First-principles data

monoclinic ZrO2 in P21/c, Ta on Zr's site next to Y on Zr's site, charge +1, spin 1/2, about C1 symmetry, nucleus: Zr with 7 O at 2.03 to 2.34 Å, 2.17 Å from the atom with the most spin | r2SCAN on HSE06 geometries | CQ(⁹¹Zr): 22.2 MHz | Voronoi atomic spin population ρ: -0.016 electrons
amorphous ternary oxide containing indium and gallium in a mole ratio of 1 to 2, O atom (bonded to 1 In and 2 Ga; 3.24 Å from the defect) at an O vacancy (charge 0; the missing O was bonded to 1 In and 2 Ga; nearest metals Ga at 1.7 Å, In at 1.8 Å, Ga at 2.4 Å, Ga at 3.4 Å and Ga at 3.4 Å) | HSE06 on r2SCAN geometries (remark: such values missed their lab check; a learned potential made the glass; it may ionize in a larger cell) | NQCC C_Q for ¹⁷O: 4.36 MHz
H-terminated Ge(111) (one H per surface Ge atom), etch step (*Ge)GeF3 + HCl(g) → *GeH + GeClF3(g) (HCl breaking the last Ge-Ge back bond; once the site has reacted with 2 HF), computational cell spanning 1.25 nm² in the surface plane | HSE06-D3(BJ)//r2SCAN+rVV10 (remark: its k-points omit Γ, so the gap may be too wide) | calculated electronic gap of the starting thin slab model, counting surface states: 1.85 eV | energy of the highest occupied state of the initial slab, referenced to vacuum: -5.63 eV | slab LUMO energy vs. vacuum before the reaction step: -3.78 eV
HfSiO4 in I4_1/amd, pair made of Ti replacing Hf and a Si-on-Hf antisite defect, most stable configuration of each charge state | HSE (remark: the supercell may bias an open shell's anisotropy; not checked against measurements) | strain derivative of the defect formation energy, dE_f/dε, for biaxial tension in the (001) plane, q = -1, EF at the VBM: 352 meV/% | rate of change of the formation energy with uniaxial-stress tensile strain along [100], q = -1, Fermi energy at the valence band edge, lowest value over orientations: 104 meV/% | max ∂E_form/∂ε for [100] uniaxial stress, tension positive, maximum taken over orientations, charge state q = -1, εF = VBM: 231 meV/%
HfZrO4 in Pc, pair made of W replacing Hf and Ga replacing Hf, polar orthorhombic phase, Hf and Zr in alternate (001) planes, charge +1, atom: W with 7 O at 1.84 to 2.23 Å, part of the defect | PBEsol ΔSCF on r2SCAN geometries (remark: such values missed their lab check, which had only other elements) | ΔEB(W 4f) relative to W_Hf (q = +2): -0.28 eV
α-quartz SiO2 in P3_221, pair made of C replacing O and As replacing Si, M_tot = 1 μ_B at q = +2, M_tot = 0 μ_B at q = +1 | r²SCAN (remark: it has rearranged away from the named sites; the same atoms are lower as another defect; such energies were too low in their lab check) | vertical transition energy for radiative electron capture, initial charge state +2: 4.96 eV | vertical hole photoionization energy of the defect in charge state +2: 1.65 eV
La_Si point defect near the Si4O5N2/Si(001) interface, site in the amorphous Si4O5N2 film, 1.5 Å off interface 2, bonds to 1 nitrogen and 3 oxygen | HSE (remark: one site in one model) | total spin magnetisation in charge state +1: 0.00 μB | La–O bond length, the shortest bond of the La atom, in charge state +1: 2.179 Å | IAO atomic charge of La for the defect in charge state +1: 1.21 e
fluorinated monoclinic HfO2(-111) with a surface F density of 18.3 × 10¹⁴ cm⁻², surface F atom (bonded to 2 Hf; 0.3 Å below the adsorbate-free surface's top heavy atom; one of 2 alike) beside intact adsorbed AlCl3, at a coverage of 0.76/nm² | r2SCAN+rVV10 (remark: the surface is metastable, as it has a lower form; a bond of the surface opens) | min. F-Hf bond distance: 2.02 Å | F-Hf bond length (max): 2.32 Å
otherwise H-covered Si(111), band of the wag of SiH2 bonded to two Si (one mode per cell) at the reacting site after the step Si2H6(g) → Si2H5* + H* (at two neighbouring top atoms (bare Si and bare Si)), 1.2 nm² cell | rev-vdW-DF2 (remark: the product may have lower forms) | harmonic vibrational frequency: 682 cm⁻¹
one B atom on suspended single-layer 1H-MoS2 with one upper-face S replaced by O, translocation transition state | r2SCAN+rVV10 (remark: bonds of the sheet break open) | harmonic frequency of the adsorbate's highest mode (frozen substrate): 1045 cm⁻¹ | harmonic vib. freq. of the guest (2nd highest, frozen host): 591 cm⁻¹ | harmonic wavenumber ν̃ of the 3rd highest guest mode (rigid sheet): 351 cm⁻¹
clean InP(110) slab, O atom (bonded to O, and to P of the surface) of intact adsorbed O2, at a coverage of 0.68/nm² | r2SCAN ΔSCF on r2SCAN+rVV10 geometries (remark: its lab check passed, but had no case like this; a bond of the surface opens; less sure, as electrons probably drifted into a level that the hole pulls down) | EB(O 1s) (adsorbate-free surface E_vac = 0, calibrated to one experimental line): 536.99 eV
polar orthorhombic (Pca21) HfO2 with uncompensated vacancies on 3.12% of the O sites, (111) film at +2% biaxial strain, Hf32O62 cell, uniform polarization reversal with the polar and spacer layers swapping roles | GGA-PBEsol (remark: not checked against measurements) | energy offset of the reversed-polarization state from the starting state, without dopant migration: 15.5 meV per formula unit | ferroelectric polarization Ps along c, half of the total reversal 2P_s: 49.9 μC/cm²